CdHgBr4 (No. 166), wavelength: 355, thickness: 2000, diameter: 50, bias: 3, gap: HSE06, bands: semilocal by AMSET (on r²SCAN's bands) => photodiode electron mobility μ_n 28.9 cm² V⁻¹ s⁻¹, μ_p in the photodiode 3.7 cm² V⁻¹ s⁻¹